DFT results

Compound & Case & Method & Remark & Result \\
\hline
surface reaction Si₂Cl₆(ads) → SiCl₂SiCl₃(ads) + Cl(ads) on Co/Si-terminated CoSi(100) with 13.7 Si adatoms per nm² & cell cross-section 1.17 nm^2 & RPBE//rev-vdW-DF2 & the reactant is unbound in this method, so this means little & reaction barrier measured from the adsorbed reactant 0.90 eV \\
β-phase ZrF₄(100) with a single added ZrF₄ unit & reaction ZrI2* + F* + SiI4(g) → ZrI3* + SiFI3(g) at the added Zr atom (originally bonded to 6 F), 1.54 nm^2 surface supercell & r2SCAN+rVV10 & not checked against measurements & ΔE_uptake of the ligand -0.17 eV \\
a-In-Ga-O (cation ratio In:Ga = 2:1) & O atom (neighbours Ga at 1.88 Å (which has 5 O), Ga at 1.91 Å (5 O), In at 2.20 Å (6 O), In at 2.46 Å (6 O)), no defects, quench #7 & LAK ΔSCF on r2SCAN geometries & not checked against measurements; a learned potential made the glass & O 1s core-level shift (CLS) from the mean O binding energy in the pristine film -0.19 eV \\
amorphous In-Zn oxide (In:Zn = 1:5) & O atom (bonded to 5 Zn; 3.41 Å from the defect) at an O vacancy with one H 2.3 Å away (charge -1; as H on metal; the missing O was bonded to 1 In and 4 Zn; the metals nearest to the vacant site are Zn at 1.5 Å, Zn at 1.7 Å, Zn at 2.0 Å, Zn at 2.4 Å and In at 2.4 Å) & r2SCAN & not checked against measurements; a learned potential made the glass; it may ionize in a larger cell; metals trap two of the electrons, and in HSE06 such forms are almost never as stable as charge +1; without the cell's charged background, about 0.2 eV higher per unit of positive charge; with the core hole its sign may differ & ΔE_B(O 1s, initial state) with respect to the pristine-film O average -0.77 eV; initial-state O 1s core-level binding energy shift relative to the same atom in the defect-free structure 0.00 eV \\